First-principles data

## dissociation of adsorbed HCOOH into adsorbed CHOH and O on CH₂CHCH₂-precovered Mo(321) (2.7 CH₂CHCH₂ per nm²), slab area 1.11 × 10⁻¹⁴ cm² per cell
harmonic transition-state theory on rev-vdW-DF2 results
remark: this method missed its lab check on clean surfaces' barriers; any barrier to entering the layer is left out
log10 of the reactive sticking probability at 300 °C, assuming no blocking by the layer: 0.0

## the reaction N2H4* → 2 NH2* on Ru(0001) precovered with 1.3 hfac per nm², 1.59 nm² cell, hfac: hexafluoroacetylacetonate
harmonic transition-state theory on r2SCAN+rVV10//rev-vdW-DF2 results
remark: the same calculation in rev-vdW-DF2 missed its lab check on clean surfaces' barriers; any barrier to entering the layer is left out
log10 of the reactive sticking probability at 300 °C, assuming no blocking by the layer: 0.0